Simulation summary

[DFT-r2SCAN] LaPdSn5 in #123: plasma frequency ωp = 5.14 eV, vF,rms = 7.38 ×10⁵ m/s, product of resistivity and mean free path = 14.9 ×10⁻¹⁶ Ω m², plasma frequency along the direction where it is lowest = 5.02 eV, highest plasma frequency ωp in any direction = 5.19 eV, product of resistivity and electron mean free path along the most favourable axis = 14.3 ×10⁻¹⁶ Ω m²
[DFT-r2SCAN] MgZnGa2 in Cmcm: plasma frequency ωp = 6.78 eV, vF,rms = 10.6 ×10⁵ m/s, product of resistivity and mean free path = 11.9 ×10⁻¹⁶ Ω m², plasma frequency along the direction where it is lowest = 5.80 eV, highest plasma frequency ωp in any direction = 7.70 eV, product of resistivity and electron mean free path along the most favourable axis = 9.21 ×10⁻¹⁶ Ω m²
[DFT-r2SCAN] Sc3MnC3 in #63: plasma frequency ωp = 1.95 eV, vF,rms = 1.70 ×10⁵ m/s, product of resistivity and mean free path = 27.0 ×10⁻¹⁶ Ω m², plasma frequency along the direction where it is lowest = 1.62 eV, highest plasma frequency ωp in any direction = 2.31 eV, product of resistivity and electron mean free path along the most favourable axis = 20.4 ×10⁻¹⁶ Ω m²
[DFT-r2SCAN] Ti2Co3In in #164: plasma frequency ωp = 2.44 eV, vF,rms = 3.00 ×10⁵ m/s, product of resistivity and mean free path = 26.9 ×10⁻¹⁶ Ω m², plasma frequency along the direction where it is lowest = 2.38 eV, highest plasma frequency ωp in any direction = 2.54 eV, product of resistivity and electron mean free path along the most favourable axis = 25.5 ×10⁻¹⁶ Ω m²
[DFT-r2SCAN] LaAg10Zn2 in #69: plasma frequency ωp = 4.60 eV, vF,rms = 6.42 ×10⁵ m/s, product of resistivity and mean free path = 16.0 ×10⁻¹⁶ Ω m², plasma frequency along the direction where it is lowest = 4.05 eV, highest plasma frequency ωp in any direction = 5.20 eV, product of resistivity and electron mean free path along the most favourable axis = 13.2 ×10⁻¹⁶ Ω m²
[DFT-r2SCAN] Sr2ZnIn in #225: plasma frequency ωp = 4.72 eV, vF,rms = 6.04 ×10⁵ m/s, product of resistivity and mean free path = 14.6 ×10⁻¹⁶ Ω m²
[DFT-r2SCAN] Ba3SnSb2O9 in #164: plasma frequency ωp = 2.52 eV, vF,rms = 6.96 ×10⁵ m/s, product of resistivity and mean free path = 56.9 ×10⁻¹⁶ Ω m², plasma frequency along the direction where it is lowest = 2.44 eV, highest plasma frequency ωp in any direction = 2.68 eV, product of resistivity and electron mean free path along the most favourable axis = 56.6 ×10⁻¹⁶ Ω m²
[DFT-r2SCAN] Mg4Rh3Ag in I4/mmm: plasma frequency ωp = 5.40 eV, vF,rms = 7.76 ×10⁵ m/s, product of resistivity and mean free path = 13.9 ×10⁻¹⁶ Ω m², plasma frequency along the direction where it is lowest = 5.01 eV, highest plasma frequency ωp in any direction = 5.58 eV, product of resistivity and electron mean free path along the most favourable axis = 12.8 ×10⁻¹⁶ Ω m²
[DFT-r2SCAN] Fe2Ni5Al in #139: plasma frequency ωp = 5.04 eV, vF,rms = 4.16 ×10⁵ m/s, product of resistivity and mean free path = 9.68 ×10⁻¹⁶ Ω m², plasma frequency along the direction where it is lowest = 4.64 eV, highest plasma frequency ωp in any direction = 5.23 eV, product of resistivity and electron mean free path along the most favourable axis = 8.54 ×10⁻¹⁶ Ω m²
[DFT-r2SCAN] Ca2PtSi2 in #12: plasma frequency ωp = 3.22 eV, vF,rms = 4.60 ×10⁵ m/s, product of resistivity and mean free path = 23.7 ×10⁻¹⁶ Ω m², plasma frequency along the direction where it is lowest = 1.87 eV, highest plasma frequency ωp in any direction = 4.00 eV, product of resistivity and electron mean free path along the most favourable axis = 16.3 ×10⁻¹⁶ Ω m²
[DFT-r2SCAN] PrMo2Si2C in #123: plasma frequency ωp = 3.84 eV, vF,rms = 4.45 ×10⁵ m/s, product of resistivity and mean free path = 15.6 ×10⁻¹⁶ Ω m², plasma frequency along the direction where it is lowest = 3.53 eV, highest plasma frequency ωp in any direction = 3.99 eV, product of resistivity and electron mean free path along the most favourable axis = 14.8 ×10⁻¹⁶ Ω m²
[DFT-r2SCAN] CeB2C2 in #127: plasma frequency ωp = 3.24 eV, vF,rms = 3.40 ×10⁵ m/s, product of resistivity and mean free path = 19.4 ×10⁻¹⁶ Ω m², plasma frequency along the direction where it is lowest = 2.34 eV, highest plasma frequency ωp in any direction = 3.61 eV, product of resistivity and electron mean free path along the most favourable axis = 17.1 ×10⁻¹⁶ Ω m²